Simulation summary

## Cu₂RhO₂F (space group C2/m)
r2SCAN results
volumetric mass density: 6.38 g cm⁻³
formation energy with respect to competing phases: 226 meV atom⁻¹
cohesive energy (E_coh): 4.06 eV atom⁻¹
electronic density of states at the Fermi level N(EF): 0.34 per eV per atom

## Zr₂WRe₃ (space group P6₃/mmc)
r2SCAN results
V/N: 17.7 Å³ per atom

## Hf₃Fe₂CuSn₃ (space group P6̄2m), double counting: fixed, bands: pbesol, kelvin: 600
PBEsol+DMFT at 600 K with a fixed double counting, paramagnetic results
energy gap from paramagnetic DMFT: 0.0 eV
ratio of the DMFT effective mass to the band mass: 1.83
DMFT electronic specific heat coefficient per formula unit: 25.7 mJ/(mol K²)
largest long-lived local moment along one axis in paramagnetic DMFT: 0.74 Bohr magnetons
largest single-axis instantaneous local moment from dynamical mean-field theory: 1.92 Bohr magnetons

## ZrMnFe (space group Imma)
r2SCAN results
V/N: 15.3 Å³ per atom

## BeGe₂P₂ (space group F222)
r2SCAN+rVV10 results
calculated smallest valence-to-conduction band separation at the same k-point: 0.67 eV

## Li2V3O5 (space group P42/m)
r2SCAN+U results
maximum altermagnetic splitting ΔE_max: 0.27 eV
average AM spin splitting: 0.059 eV
energy of the lowest non-altermagnetic order relative to the lowest altermagnetic order: 44.8 meV per magnetic atom

## ScAl₃O₆ (space group Pna2₁)
r2SCAN results
calculated smallest valence-to-conduction band separation at the same k-point: 5.70 eV

## NbFe₂C₂ (space group P3̄m1), (001) surface plane
r2SCAN results
surface formation energy: 1.70 J m-2

## TiVPd₂Si₂ (space group P2₁/m), (100) surface plane
r2SCAN results
vacuum work function: 3.73 eV

## ThTe2I2 (space group P-1)
r2SCAN+rVV10 results
G-modulus: 9 GPa
modulus of elasticity in tension: 23 GPa

## BeAl2SiN4 (space group I-4)
r2SCAN results
G-modulus: 152 GPa
modulus of elasticity in tension: 372 GPa

## Tl₅PbSi₃ (space group P3̄m1)
r2SCAN results
V/N: 27.7 Å³ per atom